DFT results

Compound & Symmetry & Method & Imaginary part of the film's refractive index at 248 nm & Film n at 248 nm \\
\hline
GeScTe$_4$ & Cmc2$_1$ & r²SCAN+rVV10, with independent particles & 2.50 & 1.97 \\
B$_2$Ir$_3$Y & P6/mmm & r²SCAN, with independent particles & 2.10 & 2.38 \\